Calculated properties

Calculations on tetragonal Zn3Rh2Ni [P4/mmm, tetragonal] with r2SCAN meta-GGA yield a modulus of rigidity of 79 GPa and an elastic modulus (E) of 208 GPa. Calculations on tetragonal yttrium palladium borocarbide [I4/mmm, tetragonal] with G0W0@r2SCAN yield a G0W0 quasiparticle lifetime of electrons 2 eV above the Fermi level of 5.4 fs, a G0W0 electron inelastic mean free path at 2 eV of 4.1 nm, a G0W0 electron inelastic mean free path at 5 eV of 1.0 nm, a G0W0 quasiparticle lifetime of holes 2 eV below the Fermi level of 10.1 fs and an inelastic mean free path (IMFP) of 2 eV holes from G₀W₀ of 4.6 nm.